## Si29Te [I-4]
r²SCAN results
magnetic moment: 0.0 μB/atom

## BiRe2O6 [C2/c]
r2SCAN+rVV10 results
magnetic moment: 0.0 μB/atom

## Zn30OTe24S5 [Cm]
HSEsol results
magnetic moment: 0.0 μB/atom

## SiO$_{2}$ (silica) [C2]
r²SCAN results
magnetic moment: 0.0 μB/atom

## C$_{3}$MgNb$_{3}$ [I4$_{1}$32]
r²SCAN results
magnetic moment: 0.0 μB/atom

## As$_{2}$BaFe$_{2}$Ga$_{2}$Mn$_{6}$ [I4/mmm]
r²SCAN results
magnetic moment: 0.0 μB/atom

## ordered Ba$_{0.5}$Sr$_{0.5}$SnS$_{2}$ [Pc]
r2SCANh results
magnetic moment: 0.0 μB/atom

## Mg(BF$_{4}$)$_{2}$ (magnesium tetrafluoroborate) [C2/m]
r2SCAN+rVV10 results
magnetic moment: 0.0 μB/atom

## CHgTa$_{2}$ [P$\bar{3}$m1]
PBEsol results
magnetic moment: 0.0 μB/atom

## Cu$_{2}$HfSi$_{2}$ [P$\bar{3}$m1]
r²SCAN results
magnetic moment: 0.0 μB/atom

## B$_{2}$CsIr$_{2}$ [I4/mmm]
r2SCAN+rVV10 results
magnetic moment: 0.0 μB/atom

## Hf$_{3}$Te [P4/nmm]
r2SCAN+rVV10 results
magnetic moment: 0.0 μB/atom

## KSbTe2 [R-3m]
r2SCAN+rVV10 results
magnetic moment: 0.0 μB/atom

## Mg5PtV12O36 [C2/m]
r²SCAN results
magnetic moment: 0.0 μB/atom

## ZnF$_{2}$ (zinc fluoride) [P2$_{1}$/m]
HSE06 results
magnetic moment: 0.0 μB/atom

## N$_{20}$TaTi$_{8}$W$_{11}$ [P4mm]
r²SCAN results
magnetic moment: 0.0 μB/atom